ωB97M-V//ωB97X-D3(BJ) predicts that the gas-phase dissociation InCl2(OSiMe3)⁻ → InCl2 + OSiMe3⁻ (remark: not checked against measurements) has a ΔE of dissociation at 0 K of 3.07 eV.